Ag4Mg14InSbTe20 (I-4) | r²SCAN+rVV10 | shear modulus: 12 GPa | Young's modulus E: 33 GPa